Formula, Space group, System, Theory, Remark, Heat of formation [eV per atom], experiment
AlMg4Se5, I4/mmm, -, r2SCAN, -, -1.25, -
AgAuCu6Zn4, I4/mmm, -, PET-OMat-S (machine-learned potential), -, -0.06, -
In2SSnTe2, P3m1, -, HSE06, doubtful: it relaxed to a cell whose proportions differ from the given one's by over 8%, -0.32, -
AlAuSe2, R-3m, -, r2SCAN+SOC, -, -0.61, -
BaGeNa2SSe3, P1, -, HSE06, -, -1.26, -
BaSr3Zr4O12, Amm2, -, MACE-MPA-0 (machine-learned potential), -, -3.39, -
In5SnSb2AsTe, P1, -, HSE06, doubtful: it includes the strain energy of another functional's geometry, -0.24, -
B3V, R-3m, -, LDA, doubtful: it includes the strain energy of another functional's geometry, -0.56, -
BaAg2Si, R3m, -, r2SCAN, -, -0.17, -
Ni2Sc2Zn, Immm, -, PBEsol, -, -0.51, -
Cu4IrW, F-43m, -, PBEsol, -, 0.12, -
Mo3TaS7Te, Pm, -, optPBE-vdW, -, -0.95, -
VSn2Se6, P-31m, -, r2SCAN+rVV10, not the ground state; doubtful, -0.49, -
Al4Co5, I4/mmm, -, MACE-MPA-0 (machine-learned potential), -, -0.32, -
Pt5Zn3, Cmmm, -, PBEsol, -, -0.44, -
HfO6Ti2, C2/m, -, r2SCAN, -, -3.49, -
NbS8Sn2Ti, P2/m, -, BEEF-vdW, doubtful: it includes the strain energy of another functional's geometry, -0.75, -
As2CdCs2Zn, P-4m2, -, PET-OMat-S (machine-learned potential), -, -0.39, -
Fe2Mn2Ni3Pt, I4mm, -, r2SCAN, doubtful: it relaxed to a cell whose proportions differ from the given one's by over 8%, -0.23, -
LiAgSiSSe2, P21, -, HSE06, -, -0.72, -
FPoRb3, Pm-3m, -, r2SCAN, -, -1.86, -
BMn6Si2, P-62m, spins ferromagnetic, SCAN, -, -0.32, -
LiO2Ta, P63/mmc, -, RPA@r2SCAN, doubtful: it includes the strain energy of another functional's geometry, -2.58, -
Pb4SSe2Te, Imma, Imma order with 62% unlike pairs, LAK, doubtful: it includes the strain energy of another functional's geometry, -0.62, -
CrF6Pb, Fm-3m, -, LDA, doubtful: it includes the strain energy of another functional's geometry, -2.56, -
Br2ILi, P63/mmc, -, PBEsol, -, -0.96, -
Y2ZnAl, P4/mmm, -, r2SCAN, -, -0.45, -
C3H9Br2ISe, C2/c, -, HSE06, -, -0.24, -
RhSc, P4/mmm, -, LAK, doubtful: it includes the strain energy of another functional's geometry, -1.06, "RhSc (phase not stated): formation enthalpy = -189 kJ/mol (298 K, high temperature calorimetry)"
AgBaNaSe2, Cmme, -, HSE06, -, -1.17, -
Ag3RbS2, C2/m, -, WC, doubtful: it includes the strain energy of another functional's geometry, -0.39, -
F6NO2Ta, C2/m, -, BEEF-vdW, -, -2.23, -